Simulation summary

Within AMSET (on r2SCAN's bands), orthorhombic ZnGaAsS in No. 31 (light: 450, lifetime: 1, gap: HSE06, bands: semilocal) is found to have an electron drift mobility in the PV cell of 941.8 cm²/(V s) and a hole mobility in the cell of 197.1 cm²/(V s).
Within AMSET (on r2SCAN's bands), hexagonal ErGaO₃ is found to have an electron drift mobility in the PV cell of 149.4 cm²/(V s) and a hole mobility in the cell of 7.0 cm²/(V s).
Within AMSET (on r2SCAN's bands), tetragonal CdBe₄Te₅ in No. 119 is found to have an electron drift mobility in the PV cell of 102.4 cm²/(V s) and a hole mobility in the cell of 105.3 cm²/(V s).
Within AMSET (on r2SCAN's bands), stibnite (Sb₂S₃) is found to have an electron drift mobility in the PV cell of 30.7 cm²/(V s) and a hole mobility in the cell of 10.7 cm²/(V s).
Within AMSET (on r2SCAN's bands), ZrPtSn in F-43m is found to have an electron drift mobility in the PV cell of 72.3 cm²/(V s) and a hole mobility in the cell of 85.3 cm²/(V s).
tetragonal Ba₃Bi₂O₆ in No. 139 was studied in AMSET (on r2SCAN's bands), where its electron drift mobility in the PV cell equals 15.8 cm²/(V s) and its hole mobility in the cell equals 78.0 cm²/(V s).
trigonal Ge₃Se₂S in No. 156 (light: sun, lifetime: 1, gap: HSE06, bands: semilocal) was studied in AMSET (on r2SCAN's bands), where its electron drift mobility in the PV cell equals 187.9 cm²/(V s) and its hole mobility in the cell equals 93.0 cm²/(V s).
Within AMSET (on r2SCAN's bands), rhombohedral PbP₂S₆ in No. 146 (light: sun, lifetime: 1, gap: G0W0, bands: semilocal) is found to have an electron drift mobility in the PV cell of 18.4 cm²/(V s) and a hole mobility in the cell of 15.9 cm²/(V s).